DFT results

1. SiO2/4H-SiC (polar faces), Si atom (bonded to 4 C at 1.81 to 1.94 Å; bonded to the added C; 3.3 Å into the 4H-SiC from the interface at the Si face (0001) of 4H-SiC) at interstitial C (charge 0; spin moment 2 μB; 4.2 Å into the 4H-SiC from the interface at the Si face (0001) of 4H-SiC) in a stack: PBEsol ΔSCF on HSE06 geometries (remark: atoms' shifts narrowly missed their lab check; one small model of the interface; the frozen core made Si's shifts 12% too large in test molecules) initial-state contribution to the Si 2p core-level shift relative to the same atom without the defect -0.17 eV, Si 2p chemical shift due to final-state effects, relative to the same atom in the defect-free system -0.05 eV
2. c-Si, H_i, charge +1, atom: Si with 1 H at 1.59 Å and 3 Si at 2.34 Å, 1.6 Å from the defect: r2SCAN ΔSCF (remark: such values missed their lab check; one k-point can split like atoms by about 0.3 eV; the frozen core may make Si's shifts 10 to 20% too large) initial-state Si 2p binding-energy shift with respect to the pristine crystal 1.02 eV